First-principles data

When a lone Ir atom adsorbed on Ru(0001) with both in-plane lattice constants expanded by 3% is calculated with RPBE (remark: the same calculation in r2SCAN+rVV10 missed its lab check on metal adatoms), the atomic adsorption energy with respect to the isolated atom (negative means binding) is -5.749 eV.

We ran r2SCAN+rVV10 on a single Ir adatom on Cu(100) under 3% of biaxial tension (remark: this method missed its lab check on metal adatoms) and found that its atomic adsorption energy with respect to the isolated atom (negative means binding) is -5.148 eV.

We ran DFT-PBEsol on a single Cu adatom on Ta(110) with 0.25 ML Ni substituted into the top layer (remark: the same calculation in r2SCAN+rVV10 missed its lab check on metal adatoms; the added element's arrangement is assumed) and found that its atomic adsorption energy with respect to the isolated atom (negative means binding) is -3.938 eV.

We ran DFT-PBEsol on a single N adatom on Mo(110) (remark: not checked against measurements) and found that its atomic adsorption energy with respect to the isolated atom (negative means binding) is -7.344 eV.

We ran RPBE on a single Mo adatom on W(110) with 0.25 ML In substituted into the top layer (remark: the same calculation in r2SCAN+rVV10 missed its lab check on metal adatoms; the added element's arrangement is assumed) and found that its atomic adsorption energy with respect to the isolated atom (negative means binding) is -4.664 eV.